[r2SCAN] a-InGaZnO4 model prepared by cooling at 270 K/ps, O atom (bonded to 3 In and 1 Ga; 3.02 Å from the defect) at an O vacancy holding two H (charge +2; as one H on metal and a hydroxyl; the missing O was bonded to 2 In and 1 Ga; nearest metals Ga at 1.8 Å, In at 2.4 Å, Zn at 2.9 Å, In at 3.0 Å and In at 3.7 Å) (remark: such values missed their lab check; a learned potential made the glass): quadrupole coupling C_Q of ¹⁷O = 3.30 MHz, field-gradient asymmetry η = 0.39